Simulation summary

compound  space group  functional  result
Sb1 Sc3 Te3  P21/m, monoclinic  HSE06, intrinsic part, bands filled at 300 K  HSE06 SHC 48 ħ/e S/cm; HSE06 spin Hall conductivity with spin polarization parallel to the spin current 31 ħ/e S/cm
Bi4 Na2 O7  C2/c, monoclinic  DFT (r2SCAN)  magnetic moment 0.00 Bohr magnetons per atom
Cu2 Hg1 S2 Se2 Sn1  C2, monoclinic  r²SCAN, with independent particles  365 nm k value of the film 0.97; real part of the film's complex refractive index at 365 nm 3.02
chalcopyrite lithium aluminum telluride  -  evGW0 from r²SCAN  minimum direct band gap (evGW0) 3.93 eV